With PET-OMat-S+D3(BJ) (machine-learned potential), we obtain for BiSbSTe2 (space group R3m) a B0 of 38 GPa.
With DFT (PBE), we obtain for the zincblende AlN(110) surface (6.2 Å thick film) an ionization potential of 5.7 eV. In the lab, AlN (P63mc) shows an ionisation energy of 9.5 eV (air-exposed epitaxial film, unchanged after sputter and anneal, synchrotron ARUPS).
Calculations on the point defect Al_Ga^× in monoclinic Ga2AlAs3 (space group Cm, No. 8) (30-atom host supercell, chemical potentials taken from the elemental phases) with DFT (PBEsol) yield an E_f of -0.2 eV.
Calculations on Sb4Se3Te3 (space group C2/m) with revPBE+D3 (remark: doubtful: it includes the strain energy of another functional's geometry) yield an enthalpy of formation of -0.2 eV per atom.
Calculations on monoclinic Hf2SSe3 (space group C2/m, No. 12) with PBE+D3(BJ) yield a unit-cell edge length a of 13.64 Å, a b of 3.693 Å, a cell parameter along the c axis of 12.77 Å, a mass density of 7.292 g/cc, an average nearest-neighbour interatomic distance of 2.611 Å and a conventional unit-cell parameter β of 117.6 °.
With DFT (PBEsol), we obtain for B20 CoSi an enthalpy of formation of -0.7 eV per atom. In the lab, it shows a formation enthalpy of -100 kJ/mol (298 K).
With r2SCAN+rVV10, we obtain for the point defect V_Te^× in tetragonal SnTe2 (space group I4_1/amd, No. 141) (simulation box of 24 atoms) a D(E) averaged from about 0.4 eV below to about 0.4 eV above EF of 0.472 states/eV per atom.
With SCAN, we obtain for the point defect V_Cd^× (site 4 of 4) in triclinic Cd4Hg2S3Se3 (space group P1, No. 1) (24-atom host supercell, chemical potentials taken from the elemental phases) (remark: doubtful: it includes the strain energy of another functional's geometry) an E_f of 3.8 eV.